First-principles data

gas-phase reaction Zn(acac)2(SMe2) → Zn(acac)2 + Me2S, acac: acetylacetonato by ωB97M(2)//PBE0-D3(BJ) (remark: not checked against measurements) => bond strength as the dissociation enthalpy at T = 298 K 24.7 kJ mol⁻¹
gas-phase reaction SiCl3(NMe2) → SiCl3 + NMe2 by PBE0-D3(BJ) (remark: not checked against measurements) => bond strength as the dissociation enthalpy at T = 298 K 384.5 kJ mol⁻¹, ΔS(298 K, 1 bar) for the reaction 187 J/(mol K)
gas-phase reaction GeMe3(OMe) → GeMe2(OMe) + Me by PBE0-D3(BJ) => bond strength as the dissociation enthalpy at T = 298 K 325.2 kJ mol⁻¹, ΔS(298 K, 1 bar) for the reaction 168 J/(mol K)
gas-phase reaction InEt2(hmds) → InEt(hmds) + Et, hmds: bis(trimethylsilyl)amido by PBE0-D3(BJ) (remark: not checked against measurements) => bond strength as the dissociation enthalpy at T = 298 K 230.2 kJ mol⁻¹, ΔS(298 K, 1 bar) for the reaction 197 J/(mol K)
gas-phase reaction ReBr3 → ReBr2 + Br by ωB97M-V//PBE0-D3(BJ) => bond strength as the dissociation enthalpy at T = 298 K 249.6 kJ mol⁻¹, reaction Gibbs free energy at 298 K and 1 bar 218 kJ mol⁻¹, reaction Gibbs free energy at 500 K and 1 bar 195 kJ mol⁻¹, reaction Gibbs free energy at 700 K and 1 bar 173 kJ mol⁻¹
gas-phase reaction GaCl2(Me-amd) → GaCl2 + Me-amd, Me-amd: N,N'-dimethylacetamidinato by CCSD(T)//PBE0-D3(BJ) (remark: not checked against measurements; the program warned about an electronic state) => bond strength as the dissociation enthalpy at T = 298 K 430.5 kJ mol⁻¹
gas-phase reaction LiCl → Li + Cl by r²SCAN-D4//PBE0-D3(BJ) (remark: not checked against measurements) => bond strength as the dissociation enthalpy at T = 298 K 461.1 kJ mol⁻¹
gas-phase reaction InF3(NMe3) → InF3 + NMe3 by ωB97M-V//PBE0-D3(BJ) (remark: this method missed its lab check) => bond strength as the dissociation enthalpy at T = 298 K 163.5 kJ mol⁻¹, reaction Gibbs free energy at 298 K and 1 bar 117 kJ mol⁻¹, reaction Gibbs free energy at 500 K and 1 bar 83 kJ mol⁻¹, reaction Gibbs free energy at 700 K and 1 bar 50 kJ mol⁻¹
gas-phase reaction YCl3(CO) → YCl3 + CO by CCSD(T)//PBE0-D3(BJ) (remark: not checked against measurements) => bond strength as the dissociation enthalpy at T = 298 K 58.6 kJ mol⁻¹
the gas-phase reaction Zr(SiH3)(OMe)3 → Zr(OMe)3 + SiH3 by r²SCAN-D4//PBE0-D3(BJ) (remark: not checked against measurements) => bond strength as the dissociation enthalpy at T = 298 K 241.0 kJ mol⁻¹
gas-phase reaction InCl2(OtBu) → InCl2 + OtBu by ωB97M-V//PBE0-D3(BJ) in PySCF (remark: not checked against measurements) => bond strength as the dissociation enthalpy at T = 298 K 292.6 kJ mol⁻¹
gas-phase reaction SOCl2 → SCl2 + O by ωB97M-V//PBE0-D3(BJ) (remark: not checked against measurements) => bond strength as the dissociation enthalpy at T = 298 K 421.1 kJ mol⁻¹, reaction Gibbs free energy at 298 K and 1 bar 381 kJ mol⁻¹, reaction Gibbs free energy at 500 K and 1 bar 353 kJ mol⁻¹, reaction Gibbs free energy at 700 K and 1 bar 326 kJ mol⁻¹
gas-phase reaction InH3(C2H4) → InH3 + C2H4 by CCSD(T)//PBE0-D3(BJ) => bond strength as the dissociation enthalpy at T = 298 K 32.2 kJ mol⁻¹
gas-phase reaction AlMe(OH)2 → Al(OH)2 + Me by PBE0-D3(BJ) (remark: not checked against measurements) => bond strength as the dissociation enthalpy at T = 298 K 338.6 kJ mol⁻¹, ΔS(298 K, 1 bar) for the reaction 144 J/(mol K)
gas-phase reaction SnMe3(OSiH3) → SnMe3 + OSiH3 by ωB97M-V//PBE0-D3(BJ) (remark: not checked against measurements) => bond strength as the dissociation enthalpy at T = 298 K 424.0 kJ mol⁻¹, reaction Gibbs free energy at 298 K and 1 bar 379 kJ mol⁻¹, reaction Gibbs free energy at 500 K and 1 bar 346 kJ mol⁻¹, reaction Gibbs free energy at 700 K and 1 bar 312 kJ mol⁻¹
gas-phase reaction InHI2 → InI2 + H by PBE0-D3(BJ) (remark: not checked against measurements) => bond strength as the dissociation enthalpy at T = 298 K 251.7 kJ mol⁻¹, ΔS(298 K, 1 bar) for the reaction 115 J/(mol K)